{"compound": "As4 Pd4 Ti1 Zr2", "space_group": "Pm, #6", "method": "HSE06+SOC", "zero-doping Seebeck coefficient at room temperature in the third most conductive principal direction [μV K⁻¹]": -8, "zero-doping Seebeck coefficient at 600 K in the third most conductive principal direction [μV K⁻¹]": -13, "zero-doping Seebeck coefficient at 900 K in the third most conductive principal direction [μV K⁻¹]": -21}
{"compound": "Cd4 S1 Se1 Te2", "space_group": "I-42m, #121", "method": "HSE06+SOC", "thermoelectric power of the undoped crystal at 600 K [μV K⁻¹]": -674, "thermoelectric power of the undoped crystal at 900 K [μV K⁻¹]": -457}
{"compound": "As4 In2 Mg1 Sn1", "space_group": "I-42m, #121", "method": "r²SCAN+SOC", "remark": "The undoped crystal's own electrons and holes change the coefficient by 10 μV/K or more up to 10¹⁸ per cm³ at 600 K and up to 10¹⁹ at 900 K, and the second set's often at heavier doping and lower temperature too. Those values hang on the gap, and on giving electrons and holes the same relaxation time. r2SCAN usually makes a gap too narrow. HSE06 gives these bands a gap of 0.85 eV", "undoped thermopower at room temperature with ∇T along a [μV K⁻¹]": -766, "undoped thermopower at 600 K with ∇T along a [μV K⁻¹]": -366, "undoped thermopower at 900 K with ∇T along a [μV K⁻¹]": -234, "intrinsic S_cc(300 K) [μV K⁻¹]": -749, "intrinsic S_cc(600 K) [μV K⁻¹]": -352, "intrinsic S_cc(900 K) [μV K⁻¹]": -220}
{"compound": "Bi1 Ca4 O1 Sb1", "space_group": "I4mm, #107", "method": "HSE06+SOC", "undoped thermopower at 600 K with ∇T along a [μV K⁻¹]": -157, "undoped thermopower at 900 K with ∇T along a [μV K⁻¹]": -108, "intrinsic S_cc(600 K) [μV K⁻¹]": 283, "intrinsic S_cc(900 K) [μV K⁻¹]": 239}